DFT results

crystal & symmetry & functional & E_f [eV per atom] & experiment \\
\hline
In₄Se₃ & Pnnm, no. 58 & r²SCAN+rVV10 & -0.55 & - \\
O₅Y₂Zr & C2/c, no. 15 & r2SCAN & -3.77 & - \\
RhRuSbSc & P4/nmm, no. 129 & r2SCAN & -0.73 & - \\
Ba₃Hf₂Np₂O₁₃ & I4/mmm, no. 139 & r2SCAN & -3.33 & - \\
Be₂NbTi & Fm3̄m, no. 225 & PBE & -0.03 & - \\
LiGaO2 & I41/amd & PBE & -1.92 & - \\
Al₂PtTi & Cmcm, no. 63 & r2SCAN & -0.82 & - \\
LiNaS & P6̄2m, no. 189 & r2SCAN & -1.36 & - \\
Li₂O₄W-IV & - & HSE06 & -2.23 & Li2O4W (trigonal, R-3): formation enthalpy -1604 kJ/mol \\
double perovskite AgCs₂F₆In & Fm3̄m, no. 225 & r2SCAN & -2.64 & - \\
CuZr2NbSe6 & R-3 & r²SCAN+rVV10 & -1.17 & - \\
BaF₆NaY & P6̄2c, no. 190 & r2SCAN & -4.04 & - \\
BCo₆P₂ & P6̄2m, no. 189 & r2SCAN & -0.27 & - \\
NiHPO₄·3H₂O & P1, no. 1 & r²SCAN+U+rVV10 & -1.41 & - \\
Cd₂Se₄Sn & P222₁, no. 17 & r²SCAN+rVV10 & -0.57 & - \\
Cl₃Ti & R3̄c, no. 167 & rev-vdW-DF2 & -1.73 & Cl3Ti (phase not stated): formation enthalpy -713.53 kJ/mol, or -1.8488 eV/atom (298 K) \\